Calculated properties

gas-phase dissociative ionization e⁻ + Nb(vinyl)F4 → NbF4⁺ + C2H3 + 2 e⁻ by PBE0-D3(BJ)//ωB97X-D3(BJ) (remark: not checked against measurements) -> thermodynamic threshold (T = 0 K) 10.84 eV